quartz (SiO2) (space group P3221), Hf_Si–Hf_Si pair, charge +1, spin 1/2, about C1 symmetry, nucleus: O with 1 Si at 1.61 Å and 1 Hf at 1.90 Å, 2.51 Å from the atom with the most spin by DD-PBE0 on HSE06 geometries → isotropic ¹⁷O hyperfine constant A_iso -8.88 MHz, ¹⁷O dipolar hyperfine coupling T (A∥ = a_iso + 2T) -7.06 MHz, CQ(¹⁷O) -2.88 MHz, ∫(ρ↑ − ρ↓) dV over the atom's Voronoi cell 0.035 electrons
α-Al2O3 (space group R-3c), Ge_Al–Y_Al pair, charge 0, spin 1/2, about C3 symmetry, nucleus: O with 3 Al at 1.84 to 1.96 Å and 1 Ge at 1.98 Å, 1.98 Å from the atom with the most spin, mean of 3 alike by PBEsol on HSE06 geometries (remark: this charge is never the stable one) → isotropic ¹⁷O hyperfine constant A_iso -116 MHz, ¹⁷O dipolar hyperfine coupling T (A∥ = a_iso + 2T) -17.6 MHz, CQ(¹⁷O) 2.47 MHz, ∫(ρ↑ − ρ↓) dV over the atom's Voronoi cell 0.111 electrons
hexagonal La2O3, Ni_La, charge -1, spin 1, about C3v symmetry, nucleus: O with 1 Ni at 2.03 Å and 3 La at 2.41 to 2.48 Å, 2.03 Å from the atom with the most spin, mean of 3 alike by DD-PBE0 on HSE06 geometries → isotropic ¹⁷O hyperfine constant A_iso -8.67 MHz, ¹⁷O dipolar hyperfine coupling T (A∥ = a_iso + 2T) -2.36 MHz, CQ(¹⁷O) -2.53 MHz, ∫(ρ↑ − ρ↓) dV over the atom's Voronoi cell 0.044 electrons
B4 ZnO, Cu_Zn–Sn_Zn pair, charge +2, spin 1/2, about C1 symmetry, nucleus: O with 1 Sn at 1.95 Å, 2 Zn at 2.04 Å and 1 Cu at 2.30 Å, 2.3 Å from the atom with the most spin by r²SCAN on HSE06 geometries (remark: in a test radical the isotropic part was over 25% off the all-electron value) → isotropic ¹⁷O hyperfine constant A_iso 5.38 MHz, ¹⁷O dipolar hyperfine coupling T (A∥ = a_iso + 2T) -0.72 MHz
monoclinic HfO2 (space group P21/c), Y_Hf–Y_Hf pair, charge -1, spin 1/2, about C1 symmetry, nucleus: O with 3 Hf at 2.05 to 2.16 Å, 2.63 Å from the atom with the most spin by HSE06 (remark: a lower, rearranged state exists) → isotropic ¹⁷O hyperfine constant A_iso -17.0 MHz, ¹⁷O dipolar hyperfine coupling T (A∥ = a_iso + 2T) -15.6 MHz, CQ(¹⁷O) -1.66 MHz, asymmetry of the EFG tensor 0.68, ∫(ρ↑ − ρ↓) dV over the atom's Voronoi cell 0.090 electrons, l = 0 projected spin population in the atom's PAW sphere 0.003 electrons
monoclinic ZrO2 (space group P21/c), Sc_Zr, charge +1, spin 1, about C1 symmetry, nucleus: O with 1 Sc at 2.16 Å and 2 Zr at 2.19 to 2.26 Å, with the most spin by HSE06 (remark: a lower, rearranged state exists) → isotropic ¹⁷O hyperfine constant A_iso -22.1 MHz, ¹⁷O dipolar hyperfine coupling T (A∥ = a_iso + 2T) -61.8 MHz, CQ(¹⁷O) -14.8 MHz, asymmetry of the EFG tensor 0.10, ∫(ρ↑ − ρ↓) dV over the atom's Voronoi cell 0.840 electrons, l = 0 projected spin population in the atom's PAW sphere 0.012 electrons
HfZrO4 (space group Pc), F_O–Sc_Hf pair, polar orthorhombic phase, Hf and Zr in alternate (001) planes, charge +1, spin 1/2, on the O site with 2 Hf and 1 Zr at a mean 2.11 Å, about C1 symmetry, nucleus: O with 2 Zr at 2.03 to 2.27 Å and 1 Hf at 2.12 Å, 2.56 Å from the atom with the most spin by HSE06 (remark: a lower, rearranged state exists) → isotropic ¹⁷O hyperfine constant A_iso -14.9 MHz, ¹⁷O dipolar hyperfine coupling T (A∥ = a_iso + 2T) -16.7 MHz, CQ(¹⁷O) 2.09 MHz, asymmetry of the EFG tensor 0.83, ∫(ρ↑ − ρ↓) dV over the atom's Voronoi cell 0.096 electrons, l = 0 projected spin population in the atom's PAW sphere 0.003 electrons
MgO (space group Fm-3m), F_O–V_Mg pair, charge 0, spin 1/2, about C4v symmetry, nucleus: O with 5 Mg at 2.01 to 2.06 Å, 3.06 Å from the atom with the most spin, mean of 4 alike by r²SCAN on HSE06 geometries (remark: HSE06, which gave the structure, may spread the hole too far; in a test radical the isotropic part was over 25% off the all-electron value) → isotropic ¹⁷O hyperfine constant A_iso -4.62 MHz, ¹⁷O dipolar hyperfine coupling T (A∥ = a_iso + 2T) -6.96 MHz
antiferrodistortive SrTiO3, vanadium substituting for Ti, charge 0, spin 1/2, about C1 symmetry, nucleus: O with 1 Ti at 1.89 Å, 1 V at 2.02 Å and 2 Sr at 2.69 to 2.70 Å, 2.02 Å from the atom with the most spin by HSE06 (remark: some of the distortion may be the host's own) → isotropic ¹⁷O hyperfine constant A_iso 1.68 MHz, ¹⁷O dipolar hyperfine coupling T (A∥ = a_iso + 2T) -0.43 MHz, CQ(¹⁷O) -1.48 MHz, asymmetry of the EFG tensor 0.06, ∫(ρ↑ − ρ↓) dV over the atom's Voronoi cell -0.009 electrons, net p-electron spin within the atom's projector augmented-wave sphere -0.011 electrons
β-Ga2O3 (space group C2/m), Sb on Ga's site, charge +1, spin 1/2, on the Ga site with 6 O at a mean 2.00 Å, about Cs symmetry, nucleus: O with 3 Ga at 1.89 to 2.15 Å and 1 Sb at 2.09 Å, 2.09 Å from the atom with the most spin by r²SCAN on HSE06 geometries (remark: this charge is never the stable one; in a test radical the isotropic part was over 25% off the all-electron value) → isotropic ¹⁷O hyperfine constant A_iso -84.1 MHz, ¹⁷O dipolar hyperfine coupling T (A∥ = a_iso + 2T) -12.1 MHz
rutile TiO2, Ir_Ti, charge +2, spin 3/2, about D2h symmetry, nucleus: O with 3 Ti at 1.93 to 2.00 Å, 3.5 Å from the atom with the most spin, mean of 4 alike by DD-PBE0 on HSE06 geometries → isotropic ¹⁷O hyperfine constant A_iso -0.26 MHz, ¹⁷O dipolar hyperfine coupling T (A∥ = a_iso + 2T) -0.62 MHz, ∫(ρ↑ − ρ↓) dV over the atom's Voronoi cell 0.009 electrons